First-principles data

PBEsol gives monoclinic NbFeSr2O6 in C2/m, monoclinic (remark: not the ground state; without LO-TO splitting) a top zone-centre optical mode of 771 1/cm.

r2SCAN predicts that TaRu4Au in F-43m (remark: without LO-TO splitting) has a top zone-centre optical mode of 340 1/cm.

PET-OMat-S (machine-learned potential) predicts that ZrSn2 in I41/amd (remark: without LO-TO splitting) has a top zone-centre optical mode of 182 1/cm.

SevenNet-l3i5+D3(BJ) (machine-learned potential) gives trigonal SnS2O6 in P-3m1, trigonal (remark: without LO-TO splitting) a top zone-centre optical mode of 1029 1/cm.

PBEsol predicts that orthorhombic PdIrSi2 in Pmc21, orthorhombic (remark: without LO-TO splitting) has a top zone-centre optical mode of 428 1/cm.

PET-OMAD-S (machine-learned potential) gives CdAl2Te4 in P-42m (remark: without LO-TO splitting) a top zone-centre optical mode of 346 1/cm.

MACE-MPA-0 (machine-learned potential) predicts that tetragonal Cu7VGe2 in I4/mmm, tetragonal (remark: without LO-TO splitting) has a top zone-centre optical mode of 222 1/cm.

LDA gives tetragonal ZrSr2O2S2 in I4/mmm, tetragonal (remark: without LO-TO splitting) a top zone-centre optical mode of 499 1/cm.

HSE06+D3(BJ) gives trigonal TaVCTe2 in P3m1, trigonal (remark: without LO-TO splitting) a top zone-centre optical mode of 605 1/cm.

SevenNet-0 (machine-learned potential) predicts that rhombohedral CuCo9WTi in R3m, rhombohedral (remark: without LO-TO splitting) has a top zone-centre optical mode of 293 1/cm.

PET-MAD-S 1.6 (machine-learned potential) predicts that tetragonal PdMg2H4 in I4/mmm, tetragonal (remark: without LO-TO splitting) has a top zone-centre optical mode of 2076 1/cm.

rev-vdW-DF2 gives hexagonal ZrPo in P63/mmc, hexagonal (remark: without LO-TO splitting) a top zone-centre optical mode of 175 1/cm.